DFT results

Task: estimate the optB88-vdW//rev-vdW-DF2 result for C2H6 adsorbed on the Mo(111) surface (remark: the same calculation in rev-vdW-DF2 missed its lab check on binding energies).
Answer: harmonic Gibbs free energy of adsorption at 10 Pa and 200 °C 0.67 eV, harmonic Gibbs free energy of adsorption at 10 Pa and 300 °C 0.86 eV and harmonic Gibbs free energy of adsorption at 10 Pa and 400 °C 1.06 eV